With PBEsol, we obtain for Fe2CoNiB2 (iron cobalt nickel boride) [Pma2, no. 28] (+1.5% biaxial strain in the (001) plane, other dimensions held) a magnetic moment of 0.79 μ_B/atom.
Calculations on K4NiAu6Ge2 (potassium nickel gold germanide) [R-3m, no. 166] with PBE yield a magnetic moment of 0.00 μ_B/atom.
Calculations on intermetallic FeRu [P4/nmm, no. 129] (-1.5% biaxial strain in the (001) plane) with PBEsol yield a magnetic moment of 1.03 μ_B/atom.
Calculations on alpha-Fe2O3 [R-3c] with PBE+U yield a magnetic moment of 0.00 μ_B/atom. In experiments on it, the saturation moment per atom is 0.002 μB (α (hematite), in a saturating field, along perpendicular to [111], weak ferromagnetic moment of canted antiferromagnet).
With r2SCAN, we obtain for chromia [R-3c, no. 167] (+2.25% uniaxial strain along [11-20]) a magnetic moment of 0.00 μ_B/atom.
With PBE+U, we obtain for Eu3Ga2As4 (europium gallium arsenide) [C2/c, no. 15] a magnetic moment of 2.33 μ_B/atom.
With PBE, we obtain for MoTaS3Se [P-6m2, no. 187] (on the lattice of MoReS3Se) a magnetic moment of 0.00 μ_B/atom.
With PBEsol, we obtain for Ba2RuTaO6 (barium ruthenium tantalum oxide) [Fm-3m, no. 225] a magnetic moment of 0.10 μ_B/atom.
With LDA, we obtain for intermetallic SmLaCrGa6 [F-43m, no. 216] a magnetic moment of 0.83 μ_B/atom.
Calculations on FeTaSe4 (iron tantalum selenide) [Cmmm, no. 65] with PBE (remark: not the ground state) yield a magnetic moment of 0.28 μ_B/atom.
Calculations on body-centered cubic titanium with r2SCAN yield a magnetic moment of 1.45 μ_B/atom.
With PBEsol, we obtain for manganese sulfide [R-3m, no. 166] (+1.6% biaxial strain in the (0001) plane, other dimensions held) a magnetic moment of 0.00 μ_B/atom.
With PBEsol, we obtain for Co8Si3Ge [Pm] (spins ferromagnetic) a magnetic moment of 0.15 μ_B/atom.
Calculations on intermetallic Co3Cu4 [R-3m, no. 166] (+3% biaxial strain in the (0001) plane, other dimensions held) with PBEsol yield a magnetic moment of 0.68 μ_B/atom.
With PBE+U, we obtain for Mn2Te3O9 [P6_3/m, no. 176] a magnetic moment of 0.57 μ_B/atom.
With PBEsol, we obtain for intermetallic AuCo2Sn [P-6m2, no. 187] (spins alternating (10-10) planes) a magnetic moment of 0.00 μ_B/atom.
With PBE+D3(BJ), we obtain for FeSbS4 [Cm] (+6.75% shear strain between [010] and [001]) a magnetic moment of 0.00 μ_B/atom.
With HSE06, we obtain for iron(III) tantalate [F222, no. 22] a magnetic moment of 0.00 μ_B/atom.
With PBE, we obtain for Zr4MnAs (zirconium manganese arsenide) [P4/mcc, no. 124] a magnetic moment of 0.00 μ_B/atom.
Calculations on KMoIn2F6 (potassium molybdenum indium fluoride) [Fm-3m, no. 225] with LDA yield a magnetic moment of 0.30 μ_B/atom.
Calculations on intermetallic EuAgBi [P6_3/mmc, no. 194] (+3% biaxial strain in the (0001) plane, other dimensions held) with PBEsol yield a magnetic moment of 2.32 μ_B/atom.
Calculations on nickel [Fm-3m, no. 225] with LDA yield a magnetic moment of 0.64 μ_B/atom. When it is measured, the saturation moment per atom is 0.616 μB (near 0 K).
Calculations on Ba2TiMnO6 (barium titanium manganese oxide) [P4/mmm, no. 123] with BLYP (remark: not the ground state) yield a magnetic moment of 0.30 μ_B/atom.
Calculations on sodium nickel fluoride [Cmcm, no. 63] with r2SCAN yield a magnetic moment of 0.40 μ_B/atom. Experimentally, NaNiF3 (phase not stated) has a saturation moment per atom of 0.0118 μB (in a saturating field, 77 K, weak ferromagnetic moment of canted antiferromagnet).